Simulation summary

O on F's site in Sr2NF in Fd-3m (in the growth that favours it most) was studied in r2SCAN with HSE06 band edges (remark: further charges may be stable), where its ΔHf (EF = E_VBM + Eg/2) equals 0.54 eV. Within r²SCAN, GaPdIrTi in I-4m2, #119 is found to have a magnitude of e²qQ/h at the Ir site of 159 MHz, a highest Ir NQR frequency of 79.3 MHz, an electric field gradient (EFG) Vzz at palladium nuclei of 0.18 ×10²¹ V/m², a magnitude of e²qQ/h at the Pd site of 2.82 MHz and a highest Pd NQR frequency of 0.847 MHz. Within r2SCAN + SOC, iron rhodium in R-3m, #166 is found to have a magnetocrystalline anisotropy constant of 0.92 MJ/m³ and a magnetocrystalline anisotropy energy of 0.15 meV per magnetic atom. Within r²SCAN, IrRhFe4 in C2/m, #12 is found to have a Rh quadrupolar asymmetry parameter ηQ of 0.04, an electric field gradient (EFG) Vzz at iridium nuclei of 1.94 ×10²¹ V/m², an Ir quadrupolar asymmetry parameter ηQ of 0.47, a magnitude of e²qQ/h at the Ir site of 38.3 MHz and a highest Ir NQR frequency of 19.8 MHz. The 2p core orbital of manganese in BaMn2P4O14 in P-1, #2 (reference: ferromagnetic MnP, in space group 62) was studied in r²SCAN, where its electron binding energy with the valence band edge Ev taken as zero equals 639.48 eV, its ΔBE equals 0.78 eV and its final-state contribution to the CLS equals 0.98 eV. CdHgS2 in Pmn21, #31 was studied in r2SCAN+rVV10 and r2SCAN, where its polaronic hole mass equals 0.78 m0. A lanthanum substitutional on barium (La_Ba) in TaBiBa2O6 in C2/m, #12 (optimal growth conditions for forming the defect) was studied in r2SCAN with HSE06 band edges (remark: The perfect crystal gains by a distortion that a defect or a carrier set off in another calculation, so it is probably unstable at 0 K, and these numbers are for the undistorted form), where its ΔHf (EF = E_VBM + Eg/2) equals 1.16 eV. Holes in alpha-GeTe in R3m was studied in HSE06 + SOC, where its absolute Seebeck coefficient S(T = 900 K) at doping level N = 1e+18 cm⁻³ equals 110 uV/K. Within r2SCAN+rVV10, Ba4Pt in P2/m is found to have an electric field gradient (EFG) Vzz at platinum nuclei of -9.40 ×10²¹ V/m² and a Pt quadrupolar asymmetry parameter ηQ of 0.07. La2GeSi in C2/m, #12 was studied in r²SCAN, where its intraband plasma frequency equals 2.43 eV, its RMS Fermi velocity equals 3.18 ×10⁵ m/s, its ρ0 × λ equals 28.0 ×10⁻¹⁶ Ω m², its ħω_p,min equals 2.23 eV, its highest plasma frequency ωp in any direction equals 2.69 eV and its ρ × λ (best axis) equals 23.8 ×10⁻¹⁶ Ω m². GaCo2La2 in Immm, #71 was studied in r2SCAN + SOC, where its magnetocrystalline anisotropy constant equals 0.36 MJ/m³ and its magnetocrystalline anisotropy energy equals 0.12 meV per magnetic atom. W on Ta's site in Na2Ta4O11 in R-3c (site 6b at 0 0 0) was studied in r2SCAN with HSE06 band edges, where its no. of unpaired e⁻ (charge -3) equals 2. Within r2SCAN with HSE06 band edges, a chlorine substitutional on oxygen (Cl_O) in Ruddlesden–Popper Zr2Ba3O7 (4e site at (0, 0, 0.31), most favorable growth conditions for the defect) (remark: further charges may be stable) is found to have a ΔEf(q = 0) with the Fermi energy at the VBM of 2.00 eV. Within r²SCAN, Cu2IrZr in I4/mmm, #139 is found to have a magnitude of e²qQ/h at the Ir site of 604 MHz and a highest Ir NQR frequency of 302 MHz. Within r2SCAN + SOC, Sn2BaS5 in Pccn, #56 is found to have a S (undoped, 900 K) of -508 uV/K. A fluorine substitutional on oxygen (F_O) in lithium triniobate in Cmcm, #63 (Wyck. 4c, x/a = 0, y/b = 0.92, z/c = 0.25) was studied in r2SCAN with HSE06 band edges (remark: further charges may be stable), where its (+1/0) thermodynamic transition level below the conduction band edge equals 0.18 eV. AlIrSc in Pnma, #62 was studied in r²SCAN, where its magnitude of e²qQ/h at the Ir site equals 188 MHz and its highest Ir NQR frequency equals 99.5 MHz. Within HSE06 + SOC, electrons in the conduction band of BiLa2O5 in P21/c, #14 is found to have an absolute Seebeck coefficient S(T = 600 K) at doping level N = 1e+18 cm⁻³ of -8 uV/K. Within r2SCAN+rVV10, ThBrCl in P3m1 is found to have a minimum Th–Cl interatomic distance of 2.91 Å and a minimum Th–Br interatomic distance of 3.02 Å. Within r²SCAN, AlZnCo2 in Fm-3m, #225 (remark: The state that began with all its spins parallel has lost its moments, and lies 17 meV per spin above this order in r2SCAN, which is far less than parallel spins do in the model. So its spins don't follow the model, and none of these values can be relied on) is found to have an AFM–PM transition temperature TN of 99 K, a mean-field estimate of the ordering temperature of 179 K and a Curie–Weiss temperature of -554 K. Hole-type charge carriers in Bi3O2S3 in I4/mmm, #139 was studied in r2SCAN + SOC (remark: The undoped crystal's own electrons and holes change the coefficient by 10 μV/K or more up to 10¹⁹ per cm³ at 300 K, up to 10²⁰ at 600 K and up to 10²¹ at 900 K, and the second set's often at heavier doping and lower temperature too. Those values, of which some even have their sign reversed, hang on the gap, and on giving electrons and holes the same relaxation time. r2SCAN usually makes a gap too narrow. HSE06 gives these bands a gap of 0.36 eV), where its maximum power factor divided by relaxation time at 300 K equals 22 ×10¹⁰ W/(m K² s), its maximum power factor divided by relaxation time at 600 K equals 36 ×10¹⁰ W/(m K² s) and its maximum power factor divided by relaxation time at 900 K equals 39 ×10¹⁰ W/(m K² s). Within r2SCAN + SOC, FeAcPoO6 in P-31c, #163 is found to have a magnetocrystalline anisotropy constant of 0.12 MJ/m³ and a magnetocrystalline anisotropy energy of 0.10 meV per magnetic atom. Within r²SCAN, Ni2Y7S2 in Imm2, #44 is found to have a Ni quadrupolar asymmetry parameter ηQ of 0.49. a tetragonal SrO2(001)/cubic In2O3(100) stack was studied in r2SCAN+rVV10, where its interface separation energy equals 0.71 J m-2 and its interface dipole Δ equals -1.86 eV.